Computed values

Task: estimate the r2SCAN result for interstitial oxygen in low-density amorphous InGaZnO₄ (5.53 g/cm³) (charge 0, as a peroxide ion, with O bonded to Zn at 2.06 Å, Ga at 2.23 Å, In at 2.43 Å, and O bonded to Zn at 2.03 Å, In at 2.19 Å) (remark: a learned potential made the glass).
Answer: r(O–O) 1.496 angstrom, harmonic wavenumber of the highest localised defect vibration (host immobilised) 831 cm-1 and mean Bader atomic charge Q_B of the specified O atoms -0.70 e